Computed values

According to GGA-PBEsol, the (10-10) face of CuCo in #194 (thickness t = 4.3 Å) has a calculated band gap of 0.00 eV.